Simulation summary

When diffusion of silicon in bulk rhodium is calculated with r²SCAN (remark: this method missed its lab check), the migration energy of the substitutional silicon–rhodium vacancy complex is 1.15 eV.